Calculated properties

Task: estimate the PBE result for rhombohedral Sc3Al2N5 (space group #166).
Answer: CBM effective mass 0.34 m₀

Q: What does GFN1-xTB (tight binding) give for tetragonal AgCu2Br3 (space group #119)?
A: The lowest zone-center optical phonon frequency (negative if imaginary) is 39.15 cm-1.

Q: What does GLLB-SC give for Cd3ZnSSe3 (space group Pm)?
A: The calculated minimum direct band gap is 1.527 eV.

Task: estimate the PBEsol result for trigonal SiGe (space group #156) ((0001) in-plane biaxial strain of +1.5%).
Answer: lattice parameter a 3.991 Å, lattice parameter c 9.552 Å, mass per unit volume 3.807 g cm⁻³, average nearest-neighbor distance ⟨d_NN⟩ 2.396 Å, shortest Si–neighbor distance in the first coordination shell 2.348 Å and longest center-to-vertex distance in the Si coordination polyhedron 2.433 Å

Task: estimate the MACE-MPA-0 (machine-learned potential) result for trigonal CdZnS2 (space group #156).
Answer: atomic volume 23 Å³ per atom

Task: estimate the PBE result for hexagonal Tl2VCS (space group #187) (remark: doubtful: it includes the strain energy of another functional's geometry).
Answer: formation energy from the elements 0.3 eV/atom

Task: estimate the PBEsol result for LiSbO2 (space group C2/c).
Answer: CBM effective mass 0.39 m₀

Q: What does PET-OMat-S (machine-learned potential) give for trigonal Sb2AlP3 (space group #156)?
A: The formation energy from the elements is 0.0 eV/atom.

Task: estimate the HSE06@PBE result for monoclinic AlPN2 (space group #12).
Answer: calculated VBM–CBM gap 2.2 eV

Task: estimate the PBEsol result for rhombohedral ZnSiN2 (zinc silicon nitride) (space group #160).
Answer: formation energy from the elements -0.6 eV/atom

Q: What does PBE give for hexagonal Zr6AlSiC4 (space group #187)?
A: The DOS within ~0.4 eV of E_F is 0.291 states/eV per atom.

Q: What does PBE+U give for tetragonal Gd2Pd2Sn (space group #127)?
A: The net spin moment is 2.9 μB per atom.

Task: estimate the vdW-DF-C09 result for hexagonal NiCu (space group #187) (remark: doubtful: the k-mesh, or the interpolation on it, may be too coarse).
Answer: DOS within ~0.2 eV of E_F 0.848 states/eV per atom and average Fermi velocity 3.402 10⁵ m/s

Task: estimate the PBE result for monoclinic KScCd2F8 (space group #8).
Answer: lattice parameter a 17.42 Å, unit cell dimension b 4.127 Å, lattice parameter c 6.587 Å, mass per unit volume 3.274 g cm⁻³, average nearest-neighbor distance ⟨d_NN⟩ 2.103 Å and angle β between the conventional lattice vectors a and c 99.05 deg

Q: What does SevenNet-l3i5 (machine-learned potential) give for rhombohedral TlCu3O2 (space group #166)?
A: The formation energy from the elements is -0.5 eV/atom.

Q: What does PBEsol give for orthorhombic BaSrZr2O6 (space group #38) (+3% [010]/[001] shear strain)?
A: The strain energy per atom is 2.570 meV/atom and the tangential stress is 2.258 GPa.

Q: What does r²SCAN give for tetragonal TiO2 (titanium dioxide) (space group #137)?
A: The lowest zone-center optical phonon frequency (negative if imaginary) is -70.08 cm-1, the relative permittivity ε_r (electronic contribution, averaged over directions) is 7.087, the directionally averaged long-wavelength refractive index is 2.662 and the signed birefringence (n_ε − n_ω) is -0.426.
In experiments on TiO2 (phase not stated), the refractive index is 2.7. In experiments on TiO2 (rutile, P42/mnm), the electronic permittivity is 7.37 (weighted mean over directions) and the size of the birefringence is 0.287 (at 589 nm).

Task: estimate the PBEsol result for monoclinic SnGe4Si (space group #5) (+1.8% [100]/[010] shear strain) (remark: doubtful: the gap is so narrow that the bands may be inverted).
Answer: CBM effective mass 0.07 m₀

Q: What does PBEsol give for a freestanding sheet of Ge2SSe (biaxially strained in plane by +1%)?
A: The lowest zone-center optical phonon frequency (negative if imaginary) is 74.50 cm-1.

Task: estimate the LDA result for orthorhombic Ga4AsSb3 (space group #38) (remark: doubtful: it includes the strain energy of another functional's geometry).
Answer: formation energy from the elements -0.1 eV/atom

Task: estimate the PBEsol result for orthorhombic NaLiFe2F6 (space group #38) (+1% [001] uniaxial strain).
Answer: net spin moment 0.8 μB per atom

Q: What does GW (G0W0 from PBE) give for zinc-blende magnesium selenide?
A: The calculated minimum direct band gap is 4.138 eV.
Experiment gives MgSe (F-43m) a band gap of 4.0 eV (zincblende).

Q: What does PBE give for orthorhombic NdMnGa4 (space group #63)?
A: The formation energy from the elements is -0.4 eV/atom.

Task: estimate the MACE-MPA-0 (machine-learned potential) result for SnGe3Te4 (space group C2/m) (-3.6% uniaxial strain along [100], other dimensions held).
Answer: strain energy per atom 8.130 meV/atom and σ (uniaxial, tension positive) -2.597 GPa